Calculated properties

TaSSe (R3m)
functional: DFT (LDA)
N(E) within ~0.2 eV of EF: 0.784 states/eV per atom
mean magnitude of the group velocity on the Fermi surface: 2.643 10⁵ m/s

tetragonal Hf4InGa (#124), neutral hafnium-on-gallium antisite (Hf_Ga), 24-atom supercell
functional: DFT-HSE06
N(E) within ~0.4 eV of EF: 0.554 states/eV per atom

(100) tetragonal Ag2AlBSe4 surface (#82), 11.5 Å thick film
functional: DFT-PBEsol
E_surf: 0.61 J/m^2

monoclinic Zr2WTiTe8 (#12), two-dimensional structure, 1L
functional: optB86b-vdW
N(E) within ~0.2 eV of EF: 0.674 states/eV per atom

TiVMo2O10 (P4)
functional: DFT-HSE06
computed occupied-unoccupied gap: 2.647 eV
largest local magnetic moment (spin contribution): 1.006 μ_B

Pd6Ag2B (Fm-3m), (111) surface, 9.3 Å film
functional: DFT-HSE06
computed energy band gap: 0.00 eV

MgRuIrSn (F-43m), (110) surface, 4.4 Å film
functional: DFT (LDA)
work function: 3.75 eV

Al2Cu, (010) film, about 8 Å thick ({110} on the underlying cubic axes)
functional: DFT (LDA)
work function: 4.41 eV

Cu8Si (I4/mmm), (100) surface, 7.5 Å film
functional: DFT-HSE06
N(E) within ~0.2 eV of EF: 0.258 states/eV per atom

γ-titanium aluminide, lanthanum on the titanium site (La_Ti), 1 in every 16 substituted
functional: DFT-HSE06
N(E) within ~0.4 eV of EF: 0.607 states/eV per atom

tetragonal Nb6MoRu (#139)
functional: DFT-HSE06
N(E) within ~0.4 eV of EF: 0.572 states/eV per atom

hexagonal cobalt (#191)
functional: DFT-HSE06
remark: doubtful: the run may have ended in a false, metastable or unconverged electronic or spin state
N(E) within ~0.2 eV of EF: 0.663 states/eV per atom
spin polarisation near the Fermi level: -70.72 %
largest local magnetic moment (spin contribution): 2.150 μ_B
observed: Co (P63/mmc): ordered moment 1.72 μB (for Co, 0 K, neutron diffraction)

orthorhombic CdZnSe2 (#31), neutral selenium vacancy defect (Vac_Se) (next to 3 Cd and 1 Zn), 32-atom supercell
functional: DFT-r2SCAN
average outward displacement of the defect's nearest neighbors: -0.320 Å
largest displacement magnitude among host-lattice atoms: 0.684 Å

A15 V3Pt (#223)
functional: DFT-PBEsol
a: 4.764 Å
theoretical density: 10.68 g/cm3
average nearest-neighbor distance ⟨dNN⟩: 2.453 Å
mean separation ⟨d⟩ between vanadium and its 14 closest neighbors: 2.769 Å
observed: a = 4.814 Å (A15)

CdAl2S3Se (P1), neutral Cd vacancy, 35-atom cell, from the pure elements
functional: r2SCAN+D4
remark: doubtful: it includes the strain energy of another functional's geometry
defect formation energy: 4.35 eV

triclinic Pt5Se6Te4 (#2), neutral platinum-on-tellurium antisite (Pt_Te) (site 1 of 2), 30-atom supercell
functional: MVS
N(E) within ~0.4 eV of EF: 0.213 states/eV per atom

monoclinic RuPd3Si3Ge (#6)
functional: DFT-r2SCAN
computed energy band gap: 0.00 eV

monoclinic Sc4GeAsTe2 (#10), aluminum on the arsenic site (Al_As), 1 in every 4 substituted
functional: DFT-r2SCAN
N(E) within ~0.4 eV of EF: 0.293 states/eV per atom

hexagonal TiAg2 (#191)
functional: DFT-HSE06
N(E) within ~0.4 eV of EF: 0.654 states/eV per atom

(110) tetragonal Hf2RuRh surface (#123), 9.1 Å thick film
functional: DFT (LDA)
N(E) within ~0.2 eV of EF: 0.481 states/eV per atom

MnCuGa, (11-20) film, about 8 Å thick, with Ni for the outermost Cu
functional: DFT-PBEsol
average nearest-neighbor distance ⟨dNN⟩: 2.437 Å
thickness between the outermost atoms: 6.545 Å
distance from a substituent to the closest unsubstituted atom of the slab: 2.339 Å

hexagonal La10Sn3Sb3 (#189), neutral lanthanum vacancy defect (Vac_La) (next to 10 La, 3 Sb and 2 Sn), vs. pure elements, 32 atoms/cell
functional: DFT-r2SCAN
defect formation energy: 2.32 eV

(10-10) hexagonal Ca6PdBi2 surface (#189), 7.2 Å thick film
functional: DFT-r2SCAN
N(E) within ~0.2 eV of EF: 0.507 states/eV per atom

orthorhombic Hf3ZrAu4In2 (#38)
functional: DFT-PBEsol
longitudinal wave speed cL in a polycrystal: 4.065 km/s
polycrystalline transverse sound velocity: 2.131 km/s
elastic Debye temperature θD: 263.3 K

(110) tetragonal Ti2CrCo surface (#123), 6.3 Å thick film
functional: DFT-PBEsol
net spin moment: 0.48 μ_B/atom

(100) tetragonal Sr6InAl surface (#139), 8.6 Å thick film
functional: DFT (LDA)
remark: doubtful: it includes the strain energy of another functional's geometry
E_surf: 0.63 J/m^2

(100) tetragonal K2LiScCl6 surface (#87), 13.8 Å thick film
functional: DFT-r2SCAN
ionisation energy: 7.24 eV

Rb2AgAuH6 (I4/mmm), neutral Rb vacancy, 40-atom cell
functional: DFT (LDA)
computed largest spacing between adjacent energy levels near the Fermi level: 1.947 eV
computed occupied-unoccupied gap: 0.000 eV

monoclinic Rh3NiB2 (#12)
functional: DFT-PBEsol
remark: without LO-TO splitting
highest phonon wavenumber at q = 0 (without LO–TO splitting): 630 cm⁻¹

Au3Ag (I4/mmm)
functional: PET-MAD-S 1.6 (machine-learned potential)
ΔHf: -0.03 eV atom⁻¹

(11-20) rhombohedral thallium arsenic selenide surface (#160), 14.7 Å thick film
functional: DFT-r2SCAN
electron affinity χ: 3.47 eV

(110) tetragonal YScAgCu surface (#99), 4.8 Å thick film
functional: r2SCAN+SOC
N(E) within ~0.2 eV of EF: 1.008 states/eV per atom